Computed values

BaCa2MgSi2O8 (P-3, #147), sodium dopant on a calcium site, substitution level 1/6; mBJ; net μ_spin per cell: 1 μB; maximum atom-resolved spin moment: 0.276 μB
L12 TiCo3 (Pm-3m, #221), germanium dopant on a titanium site, substitution level 1/8; PBEsol (remark: doubtful: two programs disagree under PBEsol); net μ_spin per cell: 5.043 μB